Calculations on adsorbed CH2F2 on Si(111):H with every surface Si site bearing one H (molecular adsorption, coverage 0.87 nm⁻²) with r2SCAN+rVV10 (remark: not checked against measurements) yield an E_slab+ads − E_slab − E_ads,free of -0.14 eV. With HSE06, we obtain for a Sc_{Ge} center in GeSi3 (No. 115) (alloy with an ordered atomic arrangement) (remark: this method missed its lab check) a most positive stable charge of 1 e and a lowest stable charge state of -1 e. Calculations on the loss of H⁻ from the loosely bound CHClBr2⁻ complex to give CClBr2 in the gas phase with ωB97M-V//ωB97X-D3(BJ) (remark: not checked against measurements) yield a fragmentation energy at 0 K of 4.46 eV. Calculations on an O atom (bonded to 1 In and 3 Zn; 2.82 Å from the defect) at interstitial H (charge -1; as a hydroxyl; nearest metals Zn at 2.4 Å, Zn at 2.4 Å, Zn at 2.6 Å, Ga at 2.7 Å and Ga at 2.8 Å) in amorphous InGaZnO_x (In/Ga/Zn molar ratio 1/3/6) with HSE06 on r2SCAN geometries (remark: such values missed their lab check; a learned potential made the glass; metals trap two of the electrons, and in HSE06 such forms are almost never as stable as charge +1; includes a lasting rearrangement of the glass) yield a ¹⁷O quadrupolar coupling constant C_Q of -3.71 MHz. With scalar-relativistic PBE0, we obtain for an isolated system of one neutral krypton atom and one neutral silver atom (lowest electronic state found, classical scattering, repulsive part of the potential, vs. center-of-mass energy) (remark: not checked against measurements) a cross section for momentum transfer at an energy of 100 eV of 4.74 Å², a cross section for momentum transfer at an energy of 300 eV of 3.04 Å², a cross section for momentum transfer at an energy of 1000 eV of 1.72 Å² and a cross section for momentum transfer at an energy of 3000 eV of 0.893 Å². Calculations on polar Pca2₁ ZrO2 with anion-site N at 3.12% and charge-compensating O vacancies at 1.56% of the O sites (0 GPa, relaxed Zr32O61N2 supercell, single domain, 1-axis on the long axis, 3-axis on the polarization vector as defined from cubic fluorite) with r2SCAN (remark: not checked against measurements) yield an elastic stiffness coefficient c11 (Voigt notation) of 357 GPa, an elastic stiffness coefficient c22 (Voigt notation) of 385 GPa, an elastic stiffness coefficient c33 (Voigt notation) of 390 GPa, an elastic stiffness coefficient c23 (Voigt notation) of 131 GPa, an elastic stiffness coefficient c13 (Voigt notation) of 107 GPa and an elastic stiffness coefficient c12 (Voigt notation) of 139 GPa. Calculations on C6H4NO2⁻ binding to [Al(H2O)6]³⁺ in water to give [Al(C6H4NO2)(H2O)4]²⁺ with release of 2 H2O (ligand, in any protonation state: picolinate) with ωB97M-V/SMD//B3LYP-D4 with no outer waters (remark: this method missed its lab check; the method's mean absolute error on like measurements is 8.1 log units) yield a log10 of the complex formation constant at 25 °C of 17.1 and a standard reaction free energy ΔG° at 25 °C of -97.9 kJ mol⁻¹. With TASK, we obtain for H_i point defect near the interface of a-SiO2 on a-InGaZnO4 (site in a-SiO2 at 0.6 Å from interface no. 2, bound to 1 O in the +1 state and to 1 In plus 1 Zn in the -1 state) (remark: one site in one model; shallow levels aren't counted) a most stable charge state over the full EF range of the a-InGaZnO4 bandgap of 1 e. With r2SCAN + spin-orbit coupling + a Boltzmann size-effect model, we obtain for LaCu2 (No. 191) (no grain boundaries, completely diffuse surface scattering, orientation average) (remark: not checked against measurements; its bulk resistivity comes from a calculation that missed its lab check) a thin-film resistivity at 295 K and 5 nm thickness of 32.0 micro-ohm cm, a thin-film resistivity at 295 K and 10 nm thickness of 26.0 micro-ohm cm, a thin-film resistivity at 295 K and 20 nm thickness of 23.0 micro-ohm cm and a thin-film resistivity at 295 K and 50 nm thickness of 21.3 micro-ohm cm. Calculations on an added oxygen atom in amorphous W4N (single cell, highest saddle point on the lowest-barrier percolation path, W neighbors at 1.91, 1.99 and 2.04 Å, no ZPE correction) with r2SCAN (remark: not checked against measurements; for H in metallic glasses such barriers are mostly above the measured ones; a learned potential made the glass) yield an activation energy for permeation per atom relative to triplet O2 gas of -0.56 eV and a diffusivity activation energy (Ea) of 2.39 eV. Calculations on P42/nmc tetragonal HfO2, Ni on 6.25% of cation sites, compensating O vacancies on 3.12% of O sites (fully relaxed Hf30Ni2O62 supercell, one special quasi-random structure) with LDA (remark: not checked against measurements; the tetragonal cell is distorted, and is tetragonal only on average) yield a shortest lattice parameter of the pseudocubic cell of 5.002 angstrom, an intermediate-length cell edge in the pseudocubic setting of 5.014 angstrom and a longest pseudocubic lattice parameter of 5.070 angstrom. With transition-state theory on optB88-vdW//r2SCAN+rVV10, we obtain for the reaction O-H* + Mo(NtBu)2(NMe2)2 → O-Mo(NtBu)2(NMe2)* + HNMe2 (Mo(NtBu)2(NMe2)2 = bis(tert-butylimido)bis(dimethylamido)molybdenum) at a full inhibitor layer of (dimethylamino)trimethylsilane (bound by SiMe3(NMe2) + H* → SiC3H9* + C2H7N; 2.7 per nm²) on amorphous Al2O3 with 7.2 OH/nm² (cell footprint 1.11 nm², gas pressure set to 10 Pa) (remark: not checked against measurements; crowded by its periodic images; one patch of a glass that a learned potential made; the slab has a lower form; with estimated vibrations) a log10 of the rate constant from the adsorbed state in s⁻¹ at 250 °C of -17.4. With DD-PBE0 + transition-state theory with r2SCAN prefactors, we obtain for interstitial H in a non-crystalline In-Ga-Zn mixed oxide (In:Ga:Zn = 2:1:1 by moles of metal) (site-averaged) (remark: a learned potential made the glass; not checked against measurements; only 8 of 32 sites gave a value; in r2SCAN it would probably ionise first at some sites; a larger cell would probably lower r2SCAN's barrier at most sites) a common logarithm of the jump frequency in s⁻¹, lowest-barrier step from H on a metal to a hydroxyl group, charge -1, 100 °C of -1.5, a common logarithm of the jump frequency in s⁻¹, lowest-barrier step from H on a metal to a hydroxyl group, charge -1, 250 °C of 2.7 and a common logarithm of the jump frequency in s⁻¹, lowest-barrier step from H on a metal to a hydroxyl group, charge -1, 400 °C of 5.0. With LDA on r2SCAN+rVV10 geometries, we obtain for a substrate-free Hf0.5Zr0.5O2 film 6 cation layers thick, cut parallel to the (100) plane of the tetragonal P42/nmc crystal (orientation given in the axes of a 3.6 × 3.6 × 5.2 Å cell, Hf planes alternating with Zr planes, both faces clean) (remark: not checked against measurements; the film left that phase as it relaxed, and what it became depends on the search) a surface excess energy per unit area relative to the parent crystal, averaged over both sides of 1.426 J/m^2, an energy with respect to the bulk monoclinic (P21/c) phase of 634.9 meV per cation and an unsigned vacuum potential jump ΔV_vac between opposite faces of 0.00 eV. With r2SCAN+rVV10, we obtain for lone rhodium atom on a free-standing one-layer 1H-MoTe2 membrane with one missing Te atom in the top face (remark: not checked against measurements; from below, a trap on the path costs more to leave) a permeation barrier through the sheet from the upper side, relative to the adsorption site where the atom lands of 2.62 eV and an activation energy for passing through the sheet from below, starting from the landing site of 0.40 eV. Calculations on monolayer SnS in the SnS-type structure (ε_biaxial = -1%, optimised from a polar initial guess) with PBEsol (remark: not checked against measurements) yield a σ_2D along the armchair direction (tensile > 0) of -0.45 N/m and an in-plane 2D stress along zigzag (negative if compressive) of -0.61 N/m. Calculations on Gd-doped polar orthorhombic Hf0.5Zr0.5O2 (Pca2₁) with Gd on 6.25% of cation sites and charge-compensating vacancies on 1.56% of O sites (biaxially strained (-1%) (001) film, one Hf15Zr15Gd2O63 special quasi-random supercell, monodomain state, direction 1 the long axis and direction 3 the polar axis, with P measured from fluorite) with r2SCAN (remark: not checked against measurements) yield an elastic stiffness coefficient c44 (Voigt notation) of 87 GPa, an elastic stiffness coefficient c55 (Voigt notation) of 83 GPa and an elastic stiffness coefficient c66 (Voigt notation) of 122 GPa. Calculations on a Zn atom (bonded to 4 O; 2.59 Å from the defect) at interstitial H (charge -1; as H on metal; nearest metals Zn at 1.7 Å, In at 1.9 Å, Zn at 2.6 Å, Zn at 2.8 Å and Zn at 3.2 Å) in amorphous oxide of In and Zn in the atomic ratio 1:3 with r2SCAN (remark: not checked against measurements; a learned potential made the glass; usually not the lowest form at this charge; without the cell's charged background, about 0.2 eV higher per unit of positive charge; with the core hole its sign may differ) yield a Zn 1s XPS binding energy shift (initial-state approximation) referenced to the mean of all Zn sites in the defect-free film of -0.10 eV and an initial-state chemical shift of the Zn 1s XPS binding energy from the same atom's defect-free value of -0.02 eV. Calculations on the reaction TaCl5(g) + 9/2 SiH3N(CH3)2(g) → TaSi2(s) + 9/2 CH3NCH2(g) + 5/2 SiCl2(g) + 9 H2(g) with rev-vdW-DF2 (remark: this method missed its lab check, putting depositions too far uphill) yield a ZPE-uncorrected reaction energy (electronic energies only) of 8.36 eV, a Gibbs reaction energy at 200 °C, all gases at 1 bar each of 0.77 eV, a Gibbs reaction energy at 300 °C, all gases at 1 bar each of -0.57 eV and a Gibbs reaction energy at 400 °C, all gases at 1 bar each of -1.92 eV. With rev-vdW-DF2//r2SCAN+rVV10, we obtain for an initially bare In2O3(111) slab in the bixbyite structure with 0.6 O/nm² removed and 2 Cl added in place of each (in-plane supercell area: 1.78 nm2) a shift of the vacuum level from the unmodified surface, relative to the potential deep in the slab of 0.21 eV. Calculations on a Ga DB (As_2O back-bonded) near Al2O3/In0.5Ga0.5As(001) with cation termination (0.4 Å into the In0.5Ga0.5As from interface 1, the upper cation-terminated (001) face of In0.5Ga0.5As against Al2O3, Fermi level at the VBM of In0.5Ga0.5As, against H2 molecules) with HISS (remark: one site in one model; not checked against measurements) yield an E_f from the H-passivated site, q = +1 of -0.10 eV, an E_f from the H-passivated site, q = 0 of 0.91 eV and an E_f from the H-passivated site, q = -1 of 2.08 eV. With r2SCAN+rVV10, we obtain for a vertical heterostructure of one ZrSe2 monolayer on one polar α-In2Se3-type In2S3 monolayer (1×1 on 1×1 cells, the polar layer strained to fit) (remark: not checked against measurements) a biaxial strain of the α-In2Se3-type In2S3 layer of -1.97 % and a biaxial strain in the ZrSe2 layer of 0.00 %. Calculations on the reaction MoH* + H* → Mo* + H2* on Mo(321) with harmonic transition-state theory on optB88-vdW//rev-vdW-DF2 (remark: the same calculation in rev-vdW-DF2 missed its lab check on barriers; probably too high; no saddle, and the path may rise further) yield a log10(kf/s⁻¹) at 200 °C, per site at unit coverages of 2.4, a log10(kf/s⁻¹) at 300 °C, per site at unit coverages of 4.5, a log10(kf/s⁻¹) at 400 °C, per site at unit coverages of 6.0 and a log10 of the reverse rate coefficient in s⁻¹ per surface site at 300 °C, for unit coverages of the reacting species of 13.1. With PBEsol on r2SCAN+rVV10 geometries, we obtain for a polar o-phase (Pca21) ZrO2 (001) film with 2 layers of metal ions and vacuum on both sides (polar c axis, bare surfaces, positive and negative faces defined by the polarization before relaxation) (remark: not checked against measurements; the film left that phase as it relaxed, and what it became depends on the search) a surface excess energy per unit area relative to the parent crystal, averaged over both sides of 1.266 J/m^2, an energy with respect to the bulk monoclinic (P21/c) phase of 1106.5 meV per cation and an E_vac at the face with positive polarisation charge referenced to E_vac at the face with negative polarisation charge of 0.00 eV. Calculations on atomic H adsorbed on Ru(0001) precovered with 5.9 CO per nm² (1.02 nm² cell) with rev-vdW-DF2 (remark: this method missed its lab check on clean surfaces) yield a H2(g)-referenced formation energy of -0.61 eV and an E_ads − E_ads(clean surface), positive if weaker of 0.01 eV. With r2SCAN+rVV10, we obtain for the etch step (*Cl)2(*N)GaCl → the surface without it + GaCl3(g) (GaCl3 leaving; once the site has reacted with 3 Cl2) on pristine GaN(10-10) (lateral cell size: 0.99 nm²) (remark: it's only for a move to another site; the saddle may be that of another motion; so low a frequency is only rough) a lower limit on the imaginary-mode frequency νi at the saddle point of 38 1/cm. With r2SCAN+rVV10, we obtain for one NH3 molecule in densified amorphous SiO2 network (at the transition state in the bottleneck of one simulation cell, within a ring of 10 Si and 10 O, centered 1.52 Å from the nearest atom of the unperturbed glass, shortest contact H···O 1.79 Å) (remark: the glass is a bond-switching model; one of the path's saddles is unconfirmed, so the barrier may be too low; a lower path may be missing) a harmonic vibrational frequency of the guest's highest mode with the glass atoms frozen of 3520 1/cm, a 2nd highest harmonic normal-mode frequency of the gas species with the glass network fixed of 3480 1/cm, a 3rd highest harmonic vibrational wavenumber of the guest in the rigid glass of 3410 1/cm, a 4th highest harmonic vibrational wavenumber of the guest in the rigid glass of 1650 1/cm, a 5th highest harmonic vibrational wavenumber of the guest in the rigid glass of 1610 1/cm and a 6th highest harmonic vibrational wavenumber of the guest in the rigid glass of 1370 1/cm. With rev-vdW-DF2, we obtain for O2 adsorbed on Rh(111) precovered with 1.3 (Cp) per nm² (1.57 nm² cell) a nearest-neighbour O_ads–Rh_surf distance of 1.98 angstrom and an internal O-O bond length of the adsorbate of 1.44 angstrom. With r2SCAN-D4//PBE0-D3(BJ), we obtain for the gas-phase reaction [SnI4]2 → 2 SnI4 (remark: the dimer is a loose pair) a dissociation enthalpy (T = 298 K) of 11.7 kJ mol⁻¹. Calculations on an O atom (in C6O6W; bonded to C, and to Si of the surface) of reacted W(CO)6 (inserted into a surface Si-N bond) on a-Si3N4 with 4.3 NH2 sites and 4.3 NH sites per nm² of surface (surface coverage 0.86 nm⁻²) with HSE06 ΔSCF on r2SCAN+rVV10 geometries (remark: its lab check passed, but had no case like this; one small patch, and a learned potential made the glass; the surface is metastable, as it has a lower form; other products may be lower) yield an O 1s core-electron binding energy (CEBE) from the adsorbate-free substrate's vacuum level on a scale anchored to one measured line of 536.13 eV. Calculations on gaseous FeBr2(CO)4 (name: dibromotetracarbonyliron) with PBE0-D3(BJ)//ωB97X-D3(BJ) (remark: not checked against measurements) yield a vertical ionization energy of 8.76 eV, an adiabatic ionization energy of 8.62 eV, a vertical electron affinity of 1.77 eV, an EA (adiabatic) of 2.49 eV and a VDE of the anion of 3.38 eV. Calculations on an In atom (bonded to 6 O; 3.28 Å from the defect) at interstitial H (charge -1; as H on metal; nearest metals Ga at 1.7 Å, In at 2.0 Å, Ga at 2.7 Å, In at 3.3 Å and In at 3.3 Å) in amorphous oxide of In and Ga in the atomic ratio 1:1 with HSE06 on r2SCAN geometries (remark: such values missed their lab check, which had only other elements; a learned potential made the glass; usually not the lowest form at this charge; the sign means little, as η is near 1) yield a QCC C_Q for In-115 of 199 MHz.